Calculated properties

[PBEsol] NbY (space group P-6m2): minimum optical phonon frequency ω_min at the Γ point (imaginary modes negative) = 54.27 cm⁻¹
[CHGNet 0.3.0 (machine-learned potential)] L12 Ir3Ta (space group Pm-3m): minimum optical phonon frequency ω_min at the Γ point (imaginary modes negative) = 33.54 cm⁻¹
[PBEsol] wurtzite AlSb, -2.25% biaxial strain in the (10-10) plane: minimum optical phonon frequency ω_min at the Γ point (imaginary modes negative) = 36.54 cm⁻¹
[optB88-vdW] ordered Si0.5Sn0.5 (space group P63mc), +0.5% biaxial strain in the (0001) plane: minimum optical phonon frequency ω_min at the Γ point (imaginary modes negative) = 37.91 cm⁻¹